Computed values

We ran rev-vdW-DF2 on c-CH2CH2CH2CH2CH2 on CoSi(100) with mixed Co/Si termination (remark: this method missed its lab check on binding energies) and found that its Gibbs adsorption energy within the harmonic approximation at 200 °C and 10 Pa is 0.53 eV, its Gibbs adsorption energy within the harmonic approximation at 300 °C and 10 Pa is 0.77 eV and its Gibbs adsorption energy within the harmonic approximation at 400 °C and 10 Pa is 1.01 eV.

We ran RPBE on B impurity at the coincidence interface of (110)-oriented Mo and (0001)-oriented Ru (one impurity atom per 1.05 nm², near-coincidence match of 15:16 surface cells, in-plane rotation 24.7°, misfit accommodated by straining the ruthenium 3% and 0.9%) (remark: not checked against measurements; an idealized interface, with no sites tried inside the Ru) and found that its energy change on moving the solute from an interstitial site in bulk Mo to the most stable segregation site is -1.76 eV.

We ran harmonic transition-state theory on optB88-vdW//rev-vdW-DF2 on the splitting of surface-bound Si2H6 into 2 surface-bound SiH3 fragments on silicon-terminated CoSi2(111) (remark: the same calculation in rev-vdW-DF2 missed its lab check on barriers) and found that its log10 of the site-normalized backward rate constant in s⁻¹ at unit coverages, 300 °C is -6.1 and its log10 of the reactive sticking coefficient at 300 °C is -7.6.

We ran HISS + one-dimensional multiphonon theory with HSE06 coupling on a vacancy of N in β-Si3N4 [P63/m] (on the N site with 3 Si neighbours at a mean 1.74 Å, net spin 0 μB at charge -1 and 1 μB at charge -2, in a metastable form at charge -2) (remark: from an extrapolated curve; such values missed their lab check badly, and real capture can be far faster) and found that its electron capture cross section by direct multiphonon emission at 300 K for the defect in charge state -1 is 7.1e-19 cm².

When the gas-phase ligand exchange Ru(Me-amd)2(CO)2 + AlH3 → RuH(Me-amd)(CO)2 + AlH2(Me-amd) (Me-amd: N,N'-dimethylacetamidinate) is calculated with PBE0-D3(BJ)//ωB97X-D3(BJ) (ωB97X-V for some structures) (remark: not checked against measurements), the molar reaction enthalpy ΔrH at T = 298 K is -135.9 kJ/mol.

We ran PBE0-D3(BJ)/SMD//B3LYP-D4 on the aqueous cleavage of the Hf-O bond of HfF3-OSi(OH)3 (a cluster model of a silicate of Hf) by water (hydrolysis pathway, in pure water, 3 extra water molecules treated explicitly) (remark: this method missed its lab check; the change with temperature is unreliable; rough, as its top isn't a saddle; the metal has fewer neighbors than in many solids, so may react far more easily than its film; the metal may hold too few waters; ωB97M-V's barriers on metals are below measured ones; forms with a further bridge, which can be much lower, were left out) and found that its log10 of the reaction rate per bond in 1/s from the Eyring equation for pure water at 80 °C is 4.0 and its log10 of the reaction rate per bond in 1/s from the Eyring equation for pure water at 160 °C is 5.7.

When the point defect Te(O) in monoclinic hafnium dioxide [P21/c] (O site with 3 Hf ligands, mean bond length 2.08 Å, net spin moment 0 μB when the charge is 0 and 1 μB when it is -1) is calculated with DD-r²SCAN (remark: the host also self-traps holes; such values missed their lab check), the FWHM at 0 K of the luminescence from hole capture by a centre of charge -1 is 0.51 eV.

We ran r²SCAN ΔSCF on HSE06 geometries on a Ge atom (bonded to 4 Ge at 2.46 to 2.51 Å; 1.7 Å into the Ge from the interface) in a stack of HfO2/Ge(001) interface (remark: atoms' shifts narrowly missed their lab check; one small model of the interface) and found that its ΔBE(Ge 2p) vs. the mean in the Ge interior is -0.21 eV.

We ran HSE06 ΔSCF on r²SCAN+rVV10 geometries on a surface Al atom (bonded to 3 O, and to F of the adsorbate; 0.7 Å above the adsorbate-free surface's top heavy atom) beside reacted CF2 (split into CF (on Al and O) and F (on Al)) on bare alpha-Al2O3 (0001) (coverage 0.73 × 10¹⁴ cm⁻²) (remark: its lab check passed, but had no case like this; other products may be lower) and found that its aluminum 2p3/2 core-electron binding energy shift (ΔCEBE) from the same level in the substrate is 0.45 eV.

When an O atom (bonded to 1 In and 2 Zn; to 1 In and 3 Zn without the defect; 1.82 Å from the defect) at an O vacancy (charge +2; the missing O was bonded to 1 In and 2 Zn; nearest metals In at 2.1 Å, Zn at 2.3 Å, Zn at 3.0 Å, Ga at 3.3 Å and Zn at 3.4 Å) in amorphous oxide with a metal composition of In:Ga:Zn = 1:3:6 is calculated with LAK on r²SCAN geometries (remark: such values missed their lab check; a learned potential made the glass), the ¹⁷O QCC (C_Q) is -4.31 MHz.

We ran ωB97M-V//ωB97X-D3(BJ) on gaseous W(CO)4(OH2)⁻ (anion of: aquatetracarbonyltungsten) and found that its spin multiplicity of the lowest electronic state is 2.

When the elementary step CH2CHC* → CHCHC* + H* on Si-terminated MoSi2(10-11) (hexagonal phase) is calculated with RPBE//rev-vdW-DF2 (remark: not checked against measurements), the energy change of the surface reaction, each species adsorbed on its own is -0.14 eV.

When Cl substituting for Al in an off-center position in Al4Ca [I4/mmm] (Al site, Wyckoff position 4d) is calculated with r2SCAN (remark: not checked against measurements), the defect formation energy relative to the lowest-energy Cl site at the Al-rich limit where a native defect becomes spontaneous is 0.98 eV, the defect formation energy relative to the lowest-energy Cl site at the Ca-rich limit where a native defect becomes spontaneous is 0.31 eV and the ΔEf relative to the most stable Cl site (midpoint chemical potentials) is 0.31 eV.

We ran transition-state theory on RPBE//r²SCAN+rVV10 on the reaction NH3(g) → NH2* + H* (dissociative adsorption) at two neighbouring atoms of a step's edge (bare Si and bare Si) on otherwise H-covered Si(001)-2×1 with unrebonded SB steps (4.73 nm² cell) (remark: r2SCAN+rVV10 missed its lab check on barriers; a spin crossing wasn't calculated) and found that its log k (base 10, s⁻¹) referenced to the adsorbed state, T = 400 °C is 10.6, its log k (base 10, s⁻¹) referenced to the adsorbed state, T = 600 °C is 11.1, its log k (base 10, s⁻¹) referenced to the adsorbed state, T = 800 °C is 11.4 and its log k (base 10, s⁻¹) referenced to the adsorbed state, T = 1000 °C is 11.7.

When the aqueous conversion of [VO2(C3H4O4)(H2O)3]⁺ (distorted octahedral, singlet, ligand bound by 1 carboxyl O, protonated at carboxyl O ×2) to [VO(C3H4O4)(OH)2(H2O)2]⁺ (octahedral, singlet, ligand bound by 1 carboxyl O, protonated at carboxyl O ×2) (balanced by liquid water; ligand, in any protonation state: malonate) is calculated with r²SCAN-D4/SMD//B3LYP-D4 with no outer waters (remark: not checked against measurements), the standard Gibbs energy difference (products − reactants) at 25 °C is -1.1 kJ/mol.

When the reaction H* → H(g) (desorption of a radical) at a surface Ga atom on otherwise clean GaAs(111)A-2×2 (with a bare neighbouring As atom, 1.66 nm² surface cell) is calculated with r²SCAN+rVV10, the length of the Ga-H bond before it breaks is 1.56 Å.

When the band of the antisymmetric deformation of CH3 bonded to N (12 modes per cell) at the reacting site after the step Ge-H* + Hf(NMe2)4 → Ge-Hf(NMe2)3* + HNMe2 on Ge(100)-(2×1), with one H on each dimer atom (1.3 nm² cell) is calculated with PBEsol (remark: the product may have lower forms), the intensity-weighted band center in the harmonic approximation is 1406 1/cm.

We ran PBE0-D3(BJ)//ωB97X-D3(BJ) on the gas-phase dissociative electron attachment e⁻ + ZnCl(NMe2) → Zn(NMe2)⁻ + Cl (remark: not checked against measurements) and found that its thermochemical threshold at 0 K is 3.18 eV.

When CHCHC adsorbed on Si-terminated HfSi(210) (axes b < c < a) is calculated with rev-vdW-DF2, the q_Bader(ads) is -2.34 e, the Δφ on adsorption at 1.07 nm² per adsorbate is -0.14 eV and the highest harmonic vibrational frequency of the adsorbate is 2987 1/cm.

We ran r²SCAN+rVV10 on wz-Al0.67Sc0.33N with a cation-site Ga concentration of 8.33% ((0001)-oriented film at +1% biaxial strain, single Al28Sc16Ga4N48 special quasirandom structure) and found that its effective coordination number of N is 3.8 and its average length of bonds to N is 1.958 Å.

We ran harmonic transition-state theory on rev-vdW-DF2 on the reaction Cu(hfac)2* → Cu(CF3C(O)CC(CF3)O)(hfac)* + H* on Al-terminated θ-CuAl2(001) precovered with 21.9 Cu per nm² (1.83 nm² cell, hfac: hexafluoroacetylacetonate) (remark: this method missed its lab check on clean surfaces' barriers; the surface itself rearranges; the layer rearranges into a lower form than its reference; it may split as it lands; counts from the reactant's rearranged layer; the layer is metastable; may be too fast, as any rise to the separated fragments isn't counted) and found that its 200 °C forward rate constant, log10(k/s⁻¹) is -2.0, its 300 °C forward rate constant, log10(k/s⁻¹) is 0.5 and its 400 °C forward rate constant, log10(k/s⁻¹) is 2.3.

When gaseous LaCl2(NMe2) (name: dichloro(dimethylamido)lanthanum) is calculated with binary-encounter-Bethe (BEB) theory on Hartree-Fock orbitals with an ωB97M-V threshold (remark: not checked against measurements; Hartree-Fock's electronic state may differ from DFT's), the total ionisation cross section σ_ion for 10 eV electrons is 0.296 Å², the total ionisation cross section σ_ion for 12 eV electrons is 0.808 Å², the total ionisation cross section σ_ion for 15 eV electrons is 3.30 Å², the total ionisation cross section σ_ion for 20 eV electrons is 7.63 Å², the total ionisation cross section σ_ion for 30 eV electrons is 13.3 Å² and the total ionisation cross section σ_ion for 50 eV electrons is 18.2 Å².

We ran HSE06-D3//r²SCAN+rVV10 on SiH2I2 adsorbate on a dried a-SiO2 slab with strained, exposed Si and 1.4 free OH groups/nm² (associative (non-dissociative) adsorption at 0.69 nm⁻²) (remark: the same calculation in r2SCAN+rVV10 missed its lab check; one small patch, and a learned potential made the glass; the surface is metastable, as it has a lower form; at best metastable, as a reacted form is lower in r2SCAN+rVV10) and found that its adsorption energy, defined as E(adsorbate/surface) − E(surface) − E(free adsorbate) is -0.92 eV.

We ran RPBE-D3//r²SCAN+rVV10 on atomic H adsorbed on AlN(10-10), with one OH on each top Al and one H on each top N (coverage of 1.08 × 10¹⁴ cm⁻²) (remark: not checked against measurements; the surface is metastable, as it has a lower form) and found that its adsorption energy, defined as E(adsorbate/surface) − E(surface) − E(free adsorbate) is -0.08 eV and its adsorption energy relative to ½ H2 is 2.21 eV.